Calculations on GaSb, doped with 10^19 cm⁻³ Mg, grown at 600 °C with anion share 0.5 and 10^−1 bar of hydrogen, annealed at 450 °C with our DFT code (r2SCAN) yield a log10 of the free hole concentration p in cm⁻³ of 19.04, a log₁₀ of the solubility C_sol in cm⁻³ of 19.83 and a chemical-potential supersaturation of -0.266 eV. Calculations on ZnTe:As,In ([As] = 10^19.87 cm⁻³, [In] = 10^18.7 cm⁻³) grown at 1000 °C with anion share 0.34 with our DFT code (r2SCAN) yield a log10 of the free hole concentration p in cm⁻³ of 19.84, a base-10 logarithm of the compensating charge per cubic centimeter of 17.88, a log₁₀ of the solubility C_sol in cm⁻³ of 20.39 and a chemical-potential supersaturation of -0.311 eV. Calculations on AlSb–AlAs alloy (33% AlAs) doped with Zn to 10^18.2 cm⁻³ and grown at 750 °C at anion share 0.5 with HSE (33% exact exchange) defect energies in mass action yield a log10 of the free hole concentration p in cm⁻³ of 17.97 and a chemical-potential supersaturation of -0.577 eV. With VASP (PBEsol with hybrid band edges), we obtain for WS2–WSe2 alloy (34% WSe2) doped with Nb to 10^20.7 cm⁻³ and grown at 1100 °C at anion share 0.5 a log10 of the free hole concentration p in cm⁻³ of 20.70, a log₁₀ of the solubility C_sol in cm⁻³ of 20.51 and a chemical-potential supersaturation of 0.130 eV. With VASP (PBEsol with hybrid band edges), we obtain for GaP, doped with 10^18.75 cm⁻³ Zn, grown at 550 °C with anion share 0.5 and 10^−3.5 bar of hydrogen, annealed at 350 °C a log10 of the free hole concentration p in cm⁻³ of 18.11, an acceptor ionisation energy of 0.0451 eV, a base-10 logarithm of the compensating charge per cubic centimeter of 18.11 and a chemical-potential supersaturation of 0.0244 eV. With VASP (PBEsol with hybrid band edges), we obtain for diamond (C), doped with 10^19.6 cm⁻³ B, grown at 1700 °C a log10 of the free hole concentration p in cm⁻³ of 17.48, a log₁₀ of the solubility C_sol in cm⁻³ of 19.76 and a chemical-potential supersaturation of -0.111 eV. Calculations on Ge, doped with 10^20.08 cm⁻³ Ga, grown at 800 °C with VASP (PBEsol) yield a log10 of the free hole concentration p in cm⁻³ of 20.08, an acceptor ionisation energy of 0.00790 eV and a chemical-potential supersaturation of -0.618 eV. Calculations on a 4H-SiC crystal grown at 1900 °C (anion share 1) with Al incorporated at 10^18.95 cm⁻³ with our DFT code (r2SCAN) yield a log10 of the free hole concentration p in cm⁻³ of 18.21, a base-10 logarithm of the compensating charge per cubic centimeter of 12.83 and a chemical-potential supersaturation of -1.18 eV.